Computed values

| Compound | Space group | Method | Remark | Paramagnetic DMFT band gap [eV] | Instantaneous local moment (DFT+DMFT) [Bohr magnetons] | Long-lived local magnetic moment (DMFT) [Bohr magnetons] |
|---|---|---|---|---|---|---|
| Tm5ZrMnCo9Si2 | P6_3mc | PBEsol+DMFT at 600 K with a fixed double counting, paramagnetic | 4f levels left out; 4f moments left out | 0.0 | 3.07 | 2.59 |